{"compound": "Sr5Pd2Sn", "space_group": "Fmmm, #69", "system": "neutral Sn self-interstitial (Sn(i)), 32 atoms per supercell", "method": "PBEsol", "remark": "doubtful: a label or description may not fit the structure that was computed", "near-Fermi-level density of states (DOS, window half-width ≈ 0.4 eV) [states/eV per atom]": 0.551}
{"compound": "Hf2Pd3In", "space_group": "P-3m1", "system": "Mg substituting for In, 1 in 6", "method": "r2SCAN+SOC", "remark": "doubtful: it includes the strain energy of another functional's geometry", "ΔE_sub [eV]": 0.08}
{"compound": "Be2Re", "system": "(10-10) film, about 11 Å thick", "method": "PBEsol", "cell length a [Å]": 4.345, "b [Å]": 7.091, "mean NN distance [Å]": 2.252, "thickness between the outermost atoms [Å]": 10.17}
{"compound": "Ca3CuIn3Si2", "space_group": "P31m", "system": "neutral O interstitial, 27-atom cell, from the pure elements", "method": "MACE-MPA-0 (machine-learned potential)", "ΔEf [eV]": -4.17}
{"compound": "Y3PdCu2", "space_group": "P4/mmm, #123", "method": "rMS-RPBEl", "near-Fermi-level density of states (DOS, window half-width ≈ 0.4 eV) [states/eV per atom]": 0.687}
{"compound": "calcium metagermanate wollastonite", "system": "Pt dopant on a Ge site (Pt(Ge)) (site 2 of 3), 1 of 6 replaced", "method": "GW (G0W0 from r2SCAN)", "calculated gap between the highest occupied and lowest unoccupied levels [eV]": 2.537}
{"compound": "Ta2Co", "space_group": "I4/mcm, #140", "system": "Au dopant on a Co site (Au(Co)), 1 of 8 replaced", "method": "PBEsol", "near-Fermi-level density of states (DOS, window half-width ≈ 0.4 eV) [states/eV per atom]": 0.895}
{"compound": "Ti2TaNbAl10Hg2", "space_group": "Pmm2", "system": "close pair", "method": "r²SCAN", "near-Fermi-level density of states (DOS, window half-width ≈ 0.4 eV) [states/eV per atom]": 0.464, "defect–defect interaction energy (negative if attractive) [eV]": -0.809}
{"compound": "RbAg2Cl3", "system": "(010) film, slab thickness of about 8 Å, indexed in the ordered cell, Ag atoms nearest the surface replaced with Cu", "method": "r²SCAN", "calculated Eg (direct) [eV]": 1.088}
{"compound": "Mg2CdZn2Te5", "space_group": "I-4m2", "system": "(100) surface, 8.9 Å film", "method": "LDA", "conduction band minimum below the vacuum level [eV]": 3.93}
{"compound": "RhPtAl2", "space_group": "Cmmm, #65", "system": "neutral Pt vacancy (V(Pt)), 32 atoms per supercell", "method": "PBEsol", "near-Fermi-level density of states (DOS, window half-width ≈ 0.4 eV) [states/eV per atom]": 0.318}
{"compound": "Sc5Cu2", "space_group": "C2/c, #15", "method": "OFR2", "near-Fermi-level density of states (DOS, window half-width ≈ 0.4 eV) [states/eV per atom]": 0.985}
{"compound": "indium antimonide (InSb)", "space_group": "P3m1, #156", "system": "Sc dopant on an In site (Sc(In)), 1 of 18 replaced", "method": "HSE06", "remark": "doubtful: it includes the strain energy of another functional's geometry", "ΔE_sub [eV]": -0.67}
{"compound": "LiCaAs", "system": "(001) film, thickness ≈ 8 Å, Cd substituted for the outermost Ca", "method": "PBEsol+D3", "conduction band minimum below the vacuum level [eV]": 3.15}
{"compound": "PdCuZnAl", "space_group": "P4mm, #99", "system": "neutral Zn vacancy (V(Zn)), 32 atoms per supercell", "method": "r²SCAN", "near-Fermi-level density of states (DOS, window half-width ≈ 0.4 eV) [states/eV per atom]": 0.278}
{"compound": "Mg3ScZn8", "space_group": "P3m1, #156", "system": "neutral Sc antisite on the Mg site (Sc(Mg)) (next to 1 Mg, 3 Sc and 12 Zn), 36-atom cell, chemical potentials of the pure elements", "method": "PBEsol", "ΔEf [eV]": -0.86}
{"compound": "IrGaAl4", "space_group": "I4_1/amd, #141", "method": "HSE06", "remark": "doubtful: it includes the strain energy of another functional's geometry", "formation energy per atom [eV/atom]": -0.50}
{"compound": "SrGa2S4", "space_group": "Cccm", "system": "La substituting for Sr, 1 in 4", "method": "vdW-DF-cx", "calculated largest eigenvalue gap in the neighborhood of the Fermi level [eV]": 2.431, "calculated gap between the highest occupied and lowest unoccupied levels [eV]": 0.000, "experimental value": "undoped SrGa2S4 (orthorhombic, Fddd): band gap 4.4 eV"}
{"compound": "Ta2Ni5", "space_group": "Ibam", "system": "(010) surface, 10.9 Å film", "method": "PBEsol", "surface formation energy [J m⁻²]": 2.67}
{"compound": "MgNiZn11", "space_group": "P-1, #2", "method": "r²SCAN", "remark": "doubtful: the k-mesh, or the interpolation on it, may be too coarse", "near-Fermi-level density of states (DOS, window half-width ≈ 0.4 eV) [states/eV per atom]": 0.275}
{"compound": "Ti5Al2C3", "space_group": "R-3m, #166", "method": "vdW-DF2", "near-Fermi-level density of states (DOS, window half-width ≈ 0.4 eV) [states/eV per atom]": 0.376}
{"compound": "Cd3Hg2S2Te3", "space_group": "R3m, #160", "method": "PBEsol", "calculated bandgap energy [eV]": 0.00}
{"compound": "K4RhO5", "space_group": "I4", "method": "HSE12", "calculated largest eigenvalue gap in the neighborhood of the Fermi level [eV]": 2.543, "calculated gap between the highest occupied and lowest unoccupied levels [eV]": 2.543, "highest spin moment of any atom [μ_B]": 1.347}
{"compound": "MgWPt2", "space_group": "P4/mmm", "method": "r²SCAN", "near-Fermi-level density of states (DOS, window half-width ≈ 0.4 eV) [states/eV per atom]": 0.475}
{"compound": "Ru8SiGe7", "space_group": "R3, #146", "method": "PBE0", "calculated bandgap energy [eV]": 1.26}
{"compound": "NdTe", "system": "(001) film, about 10 Å thick, with La for the outermost Nd", "method": "PBEsol+SOC", "magnetization M [μB/atom]": 0.63}
{"compound": "Ba2La4As3N2", "space_group": "I4/mmm, #139", "method": "r²SCAN", "calculated bandgap energy [eV]": 0.00}
{"compound": "AuCu2InSn4", "space_group": "P-3m1", "system": "Pt substituting for Cu, 1 in 8", "method": "MACE-MPA-0 (machine-learned potential)", "ΔE_sub [eV]": -1.19}
{"compound": "K2PbSnAs2", "space_group": "P3m1, #156", "system": "(11-20)-oriented surface, 8.4 Å thin film", "method": "r²SCAN", "ionisation energy [eV]": 3.37}
{"compound": "La2Zn4GaAl3", "space_group": "P-4m2, #115", "method": "BLYP", "near-Fermi-level density of states (DOS, window half-width ≈ 0.4 eV) [states/eV per atom]": 0.332}
{"compound": "Au2CuIn2Sn", "space_group": "P-4m2, #115", "system": "Pt dopant on a Cu site (Pt(Cu)), 1 of 4 replaced", "method": "PBEsol", "ΔE_sub [eV]": -0.28}
{"compound": "VNi6Ge6", "space_group": "P6/mmm, #191", "system": "(10-11)-oriented surface, 7.5 Å thin film", "method": "r2SCAN+rVV10", "near-Fermi-level density of states (DOS, window half-width ≈ 0.2 eV) [states/eV per atom]": 0.582, "spin polarization around the Fermi energy [%]": -0.19, "highest spin moment of any atom [μ_B]": 2.428}